Relaxed structures from a DFT study of interstitial B at the 90° Shockley partial in Ge (Fd-3m)

They can include metastable forms and reference structures, such as a clean host or a free molecule. Learned potentials proposed many of the starting structures, and made any amorphous part.

The defect in the dipole's cell (BGe576, charge +1), relaxed in r2SCAN:
577
Lattice="19.6782 -19.7375 0.0104 21.9969 19.7375 -0.0297 0 0 16.0607" pbc="T T T"
Ge 20.49 -16.866 0.012
Ge 22.775 -16.022 0.012
Ge 22.685 -13.56 0.004
Ge 18.027 -12.763 0.005
Ge 24.967 -12.69 -0.001
Ge 10.997 -10.304 0.019
Ge 18.01 -10.292 0.003
Ge 20.334 -9.464 -0.001
Ge 20.378 -6.997 0.001
Ge 22.704 -6.166 -0.006
Ge 8.624 -6.143 0.008
Ge 36.384 -3.832 0.026
Ge 8.544 -3.666 -0.001
Ge 15.842 -3.702 -0.001
Ge 22.822 -3.703 -0.001
Ge 3.855 -2.877 0.025
Ge 18.214 -2.891 -0.004
Ge 25.152 -2.869 -0.01
Ge 18.528 -0.435 0.004
Ge 25.413 -0.414 0.008
Ge 36.052 0.344 -0.002
Ge 1.168 0.409 0.045
Ge 27.76 0.409 -0.009
Ge 35.468 2.769 -0.017
Ge 7.671 2.922 -0.006
Ge 21.147 2.865 -0.003
Ge 28.116 2.857 0.01
Ge 14.355 3.016 0.011
Ge 23.487 3.701 -0.002
Ge 16.658 3.757 -0.004
Ge 30.609 6.109 0.031
Ge 16.723 6.194 -0.004
Ge 23.608 6.164 -0.004
Ge 32.963 6.927 0.007
Ge 19.029 6.996 -0.008
Ge 25.946 6.982 0.001
Ge 19.06 9.446 -0.005
Ge 25.987 9.45 -0.004
Ge 14.466 10.265 0.003
Ge 21.365 10.269 -0.007
Ge 28.319 10.267 0.004
Ge 14.447 12.703 0.019
Ge 21.339 12.726 -0.006
Ge 28.301 12.744 -0.007
Ge 16.754 13.478 0.006
Ge 23.641 13.559 -0.009
Ge 23.551 16.02 -0.009
Ge 18.944 16.826 -0.008
Ge 3.523 -0.412 0.095
Ge 7.958 0.452 0.073
Ge 30.516 3.619 0.066
Ge 13.926 0.638 0.273
Ge 11.606 0.649 1.306
B 32.907 -0.282 1.456
Ge 11.037 3.003 1.839
Ge 12.208 -6.093 1.94
Ge 12.246 -3.586 1.873
Ge 28.924 -0.462 1.949
Ge 8.716 7.08 1.93
Ge 17.023 -16.866 2.014
Ge 19.323 -16.027 2.018
Ge 19.22 -13.565 2.013
Ge 26.121 -13.517 1.993
Ge 14.5 -12.81 2.015
Ge 21.526 -12.737 2.009
Ge 14.5 -10.312 2.006
Ge 21.5 -10.275 2.005
Ge 28.383 -10.231 1.97
Ge 16.838 -9.476 2.014
Ge 30.7 -9.473 1.985
Ge 9.838 -9.434 2.026
Ge 23.806 -9.438 2.003
Ge 16.88 -6.995 2.017
Ge 23.847 -6.981 2.001
Ge 30.7 -7.049 1.985
Ge 9.852 -6.926 2.011
Ge 19.224 -6.18 2.01
Ge 26.161 -6.162 1.987
Ge 32.975 -6.202 2.041
Ge 5.055 -3.683 2.036
Ge 19.337 -3.71 2.017
Ge 26.272 -3.705 1.988
Ge 35.238 -2.978 2.015
Ge 21.684 -2.881 2.004
Ge 28.596 -2.913 2.004
Ge 7.376 -2.822 2.044
Ge 14.688 -2.826 1.984
Ge 34.88 -0.537 1.966
Ge 21.928 -0.42 2.018
Ge 17.493 0.411 2.035
Ge 24.27 0.421 1.996
Ge 39.414 0.413 2.003
Ge 4.26 2.891 2.014
Ge 17.714 2.87 2.008
Ge 24.62 2.873 2.012
Ge 34.179 3.515 2.001
Ge 20.032 3.695 2.005
Ge 26.997 3.684 2.03
Ge 6.507 3.775 1.978
Ge 13.268 3.897 1.991
Ge 34.157 6.04 1.994
Ge 20.147 6.155 2.001
Ge 27.105 6.156 2.014
Ge 13.296 6.304 2
Ge 29.466 6.948 2.043
Ge 15.609 7.03 2
Ge 22.464 6.988 2.002
Ge 29.503 9.445 2.016
Ge 15.618 9.459 2.003
Ge 22.51 9.451 2.003
Ge 17.92 10.257 2.007
Ge 24.828 10.282 2.001
Ge 17.896 12.697 2.014
Ge 24.813 12.749 2.001
Ge 20.18 13.546 2
Ge 27.132 13.586 2
Ge 20.086 16.001 1.998
Ge 22.365 16.843 1.997
Ge 22.056 19.31 2.011
Ge 32.954 -3.753 2.074
Ge 15.179 -0.391 2.081
Ge 4.691 0.44 2.097
Ge 31.729 2.743 2.071
Ge 7.1 -0.351 2.201
Ge 31.26 0.289 2.478
Ge 11.746 -0.358 3.607
Ge 11.146 -2.769 3.909
Ge 27.742 0.362 3.928
Ge 9.885 3.86 3.86
Ge 9.869 6.286 3.916
Ge 20.498 -16.853 4.033
Ge 22.782 -16.014 4.031
Ge 15.73 -13.579 4.022
Ge 22.681 -13.558 4.02
Ge 18.049 -12.752 4.023
Ge 24.972 -12.727 4.012
Ge 11.008 -10.306 4.023
Ge 18.024 -10.284 4.019
Ge 24.939 -10.279 4.008
Ge 20.345 -9.462 4.014
Ge 27.235 -9.459 3.987
Ge 13.338 -9.44 4.006
Ge 20.387 -6.997 4.013
Ge 27.245 -7.029 3.998
Ge 13.359 -6.934 3.984
Ge 29.557 -6.295 3.995
Ge 22.708 -6.165 4.007
Ge 8.695 -6.05 4.029
Ge 15.72 -6.142 4.023
Ge 29.589 -3.89 4.009
Ge 36.361 -3.763 4.033
Ge 15.798 -3.659 4.033
Ge 22.824 -3.704 4.004
Ge 8.688 -3.53 4.023
Ge 3.827 -2.88 4.032
Ge 18.19 -2.875 4.027
Ge 25.149 -2.879 3.992
Ge 3.493 -0.415 4.045
Ge 25.4 -0.421 3.975
Ge 38.304 -0.43 3.994
Ge 1.165 0.422 4.032
Ge 20.841 0.411 4.05
Ge 35.956 0.387 3.953
Ge 28.171 2.809 4.025
Ge 35.509 2.834 3.999
Ge 14.288 2.906 3.977
Ge 21.145 2.867 4.016
Ge 7.617 3.023 4.015
Ge 16.601 3.701 4.009
Ge 23.483 3.705 4.011
Ge 37.823 3.693 3.996
Ge 16.699 6.156 4.006
Ge 23.612 6.171 4.009
Ge 32.997 6.921 4.006
Ge 19.011 6.967 4.008
Ge 25.948 7.002 4.008
Ge 12.16 7.079 4.004
Ge 19.052 9.419 4.007
Ge 12.158 9.5 4.003
Ge 26.003 9.477 4.006
Ge 14.471 10.264 4.004
Ge 21.352 10.263 4.007
Ge 28.339 10.316 4.007
Ge 14.456 12.694 4.011
Ge 21.329 12.724 4.006
Ge 28.349 12.807 4.003
Ge 16.741 13.526 4.01
Ge 23.63 13.555 4.005
Ge 23.531 16.015 4.004
Ge 18.939 16.841 4.005
Ge 31.811 -2.973 4.141
Ge 18.484 -0.418 4.093
Ge 14.039 0.442 4.063
Ge 30.618 3.565 4.109
Ge 30.643 6.078 4.057
Ge 8.059 0.637 4.301
Ge 31.225 -0.638 4.765
Ge 10.366 0.642 5.341
Ge 28.923 -0.632 5.801
Ge 10.921 2.987 5.868
Ge 19.317 -16.035 6.048
Ge 19.215 -13.571 6.038
Ge 26.115 -13.505 6.037
Ge 14.553 -12.749 6.032
Ge 21.521 -12.747 6.033
Ge 14.529 -10.27 6.015
Ge 21.49 -10.286 6.027
Ge 28.387 -10.25 5.992
Ge 16.862 -9.455 6.025
Ge 23.795 -9.458 6.016
Ge 30.691 -9.455 6.022
Ge 9.84 -9.438 6.027
Ge 16.899 -6.984 6.021
Ge 23.824 -7.006 6.019
Ge 30.696 -7.033 6.024
Ge 9.853 -6.935 6.03
Ge 33.004 -6.271 6.038
Ge 19.241 -6.174 6.021
Ge 26.129 -6.199 6.007
Ge 12.203 -6.098 6.008
Ge 26.195 -3.761 6.012
Ge 5.037 -3.698 6.028
Ge 19.358 -3.71 6.021
Ge 12.233 -3.595 5.984
Ge 28.496 -3.017 5.993
Ge 21.706 -2.878 6.015
Ge 35.208 -2.921 6.022
Ge 7.34 -2.816 6.02
Ge 21.999 -0.422 6.024
Ge 34.989 -0.441 5.987
Ge 24.335 0.419 5.998
Ge 39.409 0.41 6.015
Ge 4.257 2.902 6.034
Ge 17.695 2.864 6.023
Ge 24.628 2.876 6.01
Ge 13.23 3.747 5.994
Ge 20.022 3.687 6.018
Ge 26.996 3.689 5.998
Ge 34.317 3.674 6.028
Ge 6.512 3.794 6.044
Ge 20.142 6.149 6.016
Ge 34.227 6.148 6.013
Ge 13.264 6.195 5.999
Ge 27.105 6.162 6.008
Ge 15.575 6.988 6.007
Ge 22.46 6.983 6.012
Ge 29.454 6.981 6.017
Ge 8.728 7.052 5.952
Ge 15.601 9.43 6.008
Ge 22.509 9.446 6.011
Ge 29.498 9.466 6.01
Ge 17.907 10.24 6.006
Ge 24.825 10.276 6.011
Ge 17.891 12.686 6.002
Ge 24.807 12.742 6.009
Ge 20.175 13.548 6.01
Ge 27.122 13.575 6.006
Ge 20.089 16.009 6.013
Ge 22.372 16.848 6.014
Ge 22.082 19.32 6.02
Ge 17.013 -16.869 6.05
Ge 32.986 -3.852 6.073
Ge 14.643 -2.824 6.066
Ge 6.815 -0.378 6.131
Ge 4.512 0.434 6.079
Ge 17.314 0.418 6.102
Ge 31.994 2.807 6.104
Ge 14.892 -0.354 6.206
Ge 32.705 0.403 6.329
Ge 10.235 -0.39 7.62
Ge 10.868 -2.803 7.916
Ge 27.91 0.365 7.875
Ge 9.887 3.846 7.91
Ge 22.68 -13.562 8.044
Ge 18.041 -12.753 8.05
Ge 24.963 -12.694 8.037
Ge 11.005 -10.286 8.038
Ge 18.017 -10.282 8.041
Ge 24.945 -10.248 8.03
Ge 13.347 -9.464 8.026
Ge 20.34 -9.459 8.036
Ge 27.249 -9.429 8.001
Ge 13.386 -6.975 8.001
Ge 20.382 -6.992 8.037
Ge 27.279 -6.987 8.014
Ge 15.74 -6.169 8.032
Ge 22.706 -6.164 8.029
Ge 29.588 -6.192 8.03
Ge 8.626 -6.141 8.037
Ge 29.637 -3.75 8.025
Ge 36.374 -3.806 7.991
Ge 8.544 -3.664 8.029
Ge 15.847 -3.697 8.033
Ge 22.821 -3.699 8.033
Ge 18.221 -2.887 8.03
Ge 25.152 -2.87 8.021
Ge 18.538 -0.432 8.039
Ge 25.506 -0.42 7.961
Ge 20.877 0.407 8.021
Ge 36.068 0.39 8.006
Ge 28.184 2.834 7.969
Ge 7.669 2.923 8.026
Ge 21.148 2.864 8.024
Ge 14.353 3.016 8.041
Ge 30.583 3.635 7.997
Ge 23.488 3.7 8.016
Ge 16.655 3.757 8.025
Ge 30.63 6.126 8.003
Ge 16.722 6.194 8.018
Ge 23.607 6.164 8.02
Ge 9.862 6.27 7.962
Ge 12.162 7.047 8.003
Ge 19.027 6.995 8.019
Ge 25.943 6.983 8.014
Ge 32.983 6.953 8.004
Ge 19.061 9.443 8.016
Ge 12.161 9.472 8.008
Ge 25.987 9.453 8.018
Ge 14.475 10.238 8.02
Ge 21.364 10.273 8.015
Ge 28.315 10.28 8.018
Ge 14.465 12.665 8.029
Ge 21.339 12.73 8.015
Ge 28.3 12.754 8.016
Ge 16.752 13.494 8.001
Ge 23.642 13.564 8.018
Ge 23.552 16.025 8.021
Ge 18.942 16.828 8.02
Ge 20.483 -16.865 8.066
Ge 22.77 -16.025 8.055
Ge 15.723 -13.584 8.05
Ge 31.951 -3.015 8.107
Ge 3.857 -2.875 8.053
Ge 3.514 -0.411 8.128
Ge 38.381 -0.435 8.053
Ge 1.153 0.408 8.099
Ge 7.958 0.452 8.106
Ge 35.505 2.823 8.051
Ge 37.821 3.683 8.051
Ge 13.925 0.637 8.305
Ge 32.542 -0.671 8.508
Ge 11.606 0.648 9.338
Ge 34.763 -0.698 9.742
Ge 12.247 -3.583 9.905
Ge 11.037 3 9.87
Ge 26.12 -13.52 10.028
Ge 14.496 -10.322 10.044
Ge 21.494 -10.285 10.042
Ge 28.38 -10.236 10.007
Ge 30.691 -9.474 10.027
Ge 23.801 -9.44 10.039
Ge 23.846 -6.983 10.037
Ge 30.695 -7.049 10.033
Ge 9.853 -6.926 10.041
Ge 19.224 -6.181 10.045
Ge 26.159 -6.156 10.024
Ge 12.207 -6.09 9.973
Ge 26.267 -3.7 10.03
Ge 35.277 -3.063 10.022
Ge 21.691 -2.878 10.039
Ge 28.585 -2.891 10.039
Ge 14.69 -2.823 10.017
Ge 21.985 -0.42 10.032
Ge 28.819 -0.437 9.985
Ge 24.358 0.411 9.988
Ge 31.65 2.816 10.047
Ge 17.717 2.876 10.038
Ge 24.639 2.87 10.013
Ge 34.098 3.556 10.004
Ge 20.037 3.698 10.034
Ge 27.014 3.673 9.991
Ge 6.507 3.772 10.013
Ge 13.268 3.894 10.022
Ge 34.128 6.066 10.008
Ge 20.147 6.158 10.03
Ge 27.112 6.151 10.011
Ge 13.298 6.3 10.031
Ge 15.613 7.017 10.027
Ge 22.467 6.988 10.028
Ge 29.463 6.969 10.02
Ge 8.714 7.076 9.966
Ge 15.627 9.441 10.024
Ge 22.509 9.452 10.029
Ge 29.499 9.459 10.021
Ge 17.922 10.257 10.022
Ge 24.829 10.279 10.026
Ge 17.899 12.697 10.017
Ge 24.81 12.747 10.029
Ge 20.183 13.542 10.02
Ge 27.13 13.581 10.03
Ge 20.09 15.989 10.029
Ge 22.367 16.84 10.023
Ge 16.994 -16.941 10.083
Ge 19.29 -16.056 10.077
Ge 19.203 -13.591 10.059
Ge 14.482 -12.825 10.055
Ge 21.511 -12.75 10.05
Ge 16.832 -9.483 10.051
Ge 9.839 -9.434 10.051
Ge 16.88 -6.998 10.053
Ge 33.006 -6.326 10.067
Ge 33.022 -3.92 10.09
Ge 5.051 -3.687 10.068
Ge 19.342 -3.709 10.052
Ge 7.374 -2.826 10.075
Ge 15.184 -0.389 10.112
Ge 4.683 0.434 10.132
Ge 17.498 0.416 10.065
Ge 31.108 0.398 10.09
Ge 4.261 2.887 10.052
Ge 22.007 19.299 10.051
Ge 7.096 -0.354 10.232
Ge 39.333 0.33 10.157
Ge 11.747 -0.359 11.638
Ge 11.143 -2.77 11.94
Ge 9.886 3.855 11.891
Ge 9.87 6.279 11.947
Ge 24.977 -12.713 12.044
Ge 24.956 -10.256 12.04
Ge 20.318 -9.492 12.047
Ge 13.328 -9.447 12.039
Ge 27.255 -9.417 12.02
Ge 20.376 -7.018 12.046
Ge 27.29 -6.97 12.031
Ge 13.356 -6.939 12.016
Ge 22.7 -6.171 12.041
Ge 29.602 -6.174 12.034
Ge 36.467 -3.805 12.027
Ge 22.826 -3.707 12.042
Ge 29.703 -3.722 12.04
Ge 25.154 -2.868 12.032
Ge 25.418 -0.41 12.027
Ge 34.58 0.292 12.017
Ge 27.751 0.424 12.006
Ge 35.204 2.715 12.043
Ge 14.292 2.906 12.007
Ge 21.16 2.868 12.04
Ge 28.12 2.871 12.036
Ge 7.62 3.019 12.046
Ge 37.656 3.498 12.04
Ge 16.605 3.705 12.041
Ge 23.504 3.698 12.028
Ge 30.603 6.145 12.048
Ge 16.701 6.16 12.041
Ge 23.62 6.167 12.032
Ge 32.97 6.92 12.036
Ge 19.012 6.975 12.037
Ge 25.961 6.987 12.026
Ge 12.161 7.07 12.035
Ge 19.048 9.429 12.036
Ge 12.161 9.489 12.034
Ge 26.005 9.466 12.03
Ge 14.487 10.214 12.037
Ge 21.353 10.263 12.037
Ge 28.343 10.301 12.036
Ge 14.49 12.627 12.04
Ge 21.324 12.722 12.036
Ge 28.348 12.796 12.033
Ge 16.761 13.495 12.028
Ge 23.628 13.549 12.035
Ge 23.523 16.008 12.035
Ge 19.014 16.9 12.032
Ge 20.499 -16.871 12.07
Ge 22.78 -16.016 12.065
Ge 15.638 -13.72 12.058
Ge 22.685 -13.556 12.053
Ge 17.975 -12.829 12.059
Ge 10.999 -10.309 12.057
Ge 17.989 -10.34 12.052
Ge 8.693 -6.057 12.06
Ge 15.716 -6.145 12.055
Ge 15.798 -3.66 12.064
Ge 8.685 -3.535 12.055
Ge 3.821 -2.887 12.065
Ge 18.191 -2.873 12.057
Ge 32.005 -2.904 12.068
Ge 37.942 -0.457 12.058
Ge 3.48 -0.424 12.076
Ge 18.503 -0.417 12.116
Ge 32.174 -0.407 12.074
Ge 1.146 0.4 12.065
Ge 14.04 0.442 12.092
Ge 20.872 0.41 12.065
Ge 30.511 3.673 12.064
Ge 8.059 0.632 12.331
Ge 10.367 0.64 13.371
Ge 39.358 0.324 13.947
Ge 10.922 2.984 13.899
Ge 14.492 -10.33 14.04
Ge 28.386 -10.253 14.018
Ge 30.686 -9.459 14.042
Ge 23.801 -9.442 14.044
Ge 16.883 -7.011 14.049
Ge 23.845 -6.983 14.047
Ge 30.693 -7.038 14.04
Ge 33.008 -6.329 14.038
Ge 19.226 -6.189 14.049
Ge 12.199 -6.101 14.038
Ge 26.157 -6.149 14.036
Ge 33.047 -3.927 14.03
Ge 19.35 -3.721 14.05
Ge 26.263 -3.694 14.04
Ge 12.231 -3.596 14.014
Ge 35.307 -3.092 14.046
Ge 21.699 -2.882 14.047
Ge 28.582 -2.89 14.035
Ge 28.806 -0.435 14.034
Ge 24.33 0.422 14.046
Ge 13.232 3.743 14.024
Ge 20.032 3.689 14.044
Ge 13.268 6.19 14.029
Ge 20.146 6.153 14.045
Ge 27.099 6.168 14.049
Ge 15.577 6.985 14.049
Ge 22.468 6.979 14.042
Ge 8.728 7.05 13.979
Ge 22.509 9.444 14.043
Ge 17.908 10.241 14.046
Ge 24.829 10.267 14.042
Ge 17.89 12.686 14.044
Ge 24.805 12.734 14.04
Ge 27.122 13.564 14.04
Ge 20.087 15.988 14.039
Ge 16.982 -16.951 14.063
Ge 19.281 -16.063 14.063
Ge 19.2 -13.596 14.061
Ge 26.117 -13.506 14.064
Ge 14.474 -12.833 14.057
Ge 21.509 -12.753 14.057
Ge 21.492 -10.287 14.054
Ge 16.83 -9.493 14.052
Ge 9.835 -9.447 14.067
Ge 9.85 -6.942 14.064
Ge 5.034 -3.707 14.06
Ge 7.337 -2.82 14.051
Ge 14.642 -2.823 14.095
Ge 21.995 -0.425 14.059
Ge 4.512 0.43 14.104
Ge 17.321 0.42 14.124
Ge 31.114 0.395 14.07
Ge 31.637 2.813 14.094
Ge 4.264 2.898 14.06
Ge 17.702 2.866 14.053
Ge 24.621 2.878 14.05
Ge 34.087 3.541 14.087
Ge 26.981 3.7 14.052
Ge 6.516 3.793 14.072
Ge 34.12 6.054 14.064
Ge 29.453 6.968 14.07
Ge 15.603 9.427 14.06
Ge 29.494 9.455 14.053
Ge 20.177 13.537 14.051
Ge 22.368 16.84 14.05
Ge 22.052 19.306 14.055
Ge 6.814 -0.382 14.16
Ge 14.897 -0.353 14.232
Ge 34.823 -0.728 14.26
Ge 32.669 -0.673 15.556
Ge 10.235 -0.391 15.65
Ge 10.867 -2.804 15.945
Ge 9.888 3.847 15.939
Ge 27.253 -9.422 16.024
Ge 13.381 -6.984 16.026
Ge 27.287 -6.978 16.037
Ge 29.598 -6.184 16.043
Ge 29.666 -3.738 16.042
Ge 31.984 -3.006 16.017
Ge 38.378 -0.44 16.039
Ge 20.861 0.408 16.048
Ge 37.785 3.663 16.033
Ge 9.863 6.271 15.989
Ge 12.164 7.046 16.029
Ge 12.163 9.471 16.029
Ge 15.706 -13.604 16.065
Ge 24.949 -10.243 16.055
Ge 13.338 -9.477 16.05
Ge 15.734 -6.175 16.057
